* AgSnTlS<sub>3</sub> (Cmcm), biaxially strained by -0.8% in the (001) plane: HSE calculated bandgap 0.99 eV
* RbAsF<sub>4</sub> (C2): r²SCAN calculated bandgap 5.19 eV
* Ti3Nb3CN5 (P3m1): r2SCAN+rVV10 calculated bandgap 0.00 eV
* PbCdSe2 (P63mc), -4.5% uniaxial strain along [11-20], other dimensions held: HSE calculated bandgap 1.37 eV